[HISS] O dangling bond (backed by one Hf) with added H near the interface of amorphous HfO2 on monolayer WS2, within non-crystalline HfO2, 2.0 Å from interface no. 1 (remark: one site in one model; shallow levels aren't counted; a lower structure may be missing): stable charge state across the band gap of monolayer WS2 = 0.00 e